Computed values

Calculations on an O atom (bonded to 2 In and 1 Ga; to 3 In and 1 Ga without the defect; 2.80 Å from the defect) at interstitial H (charge -1; as H on metal; nearest metals In at 1.7 Å, Ga at 1.9 Å, Ga at 2.9 Å, In at 3.4 Å and In at 3.5 Å) in non-crystalline InGaZnO4 with r²SCAN (remark: not checked against measurements; a learned potential made the glass; usually not the lowest form at this charge; without the cell's charged background, about 0.2 eV higher per unit of positive charge; with the core hole its sign may differ) yield an O 1s XPS binding energy shift (initial-state approximation) referenced to the mean of all O sites in the defect-free film of 0.06 eV and an O 1s binding energy shift without final-state effects, relative to the same atom in the absence of the defect of -0.40 eV.